| crystal | symmetry | system | method | remark | result |
|---|---|---|---|---|---|
| Sr₂RuSnO₆ | P4/mmm, No. 123 | at p = 2 GPa | PBE | not the ground state | ΔV/V0 -1.294 % |
| FePtNi₂ | Cmmm, No. 65 | - | revPBE | - | near-Fermi-level density of states (DOS, window half-width ≈ 0.2 eV) 1.001 states/eV per atom; mean magnitude of the group velocity on the Fermi surface 2.885 10⁵ m/s; spin polarization near the Fermi level -61.28 %; largest local magnetic moment (spin contribution) 2.962 μB |